Calculations on a Ga atom (bonded to 4 O; 3.97 Å from the defect) at interstitial H (charge -1; as a hydroxyl; nearest metals Ga at 2.5 Å, Zn at 2.6 Å, Zn at 2.7 Å, Ga at 2.7 Å and Ga at 3.6 Å) in a-Ga-Zn-O (cation ratio Ga:Zn = 1:1) with LAK on r2SCAN geometries (remark: such values missed their lab check; a learned potential made the glass; metals trap two of the electrons; includes a lasting rearrangement of the glass) yield a quadrupole coupling C_Q of ⁷¹Ga of -8.5 MHz.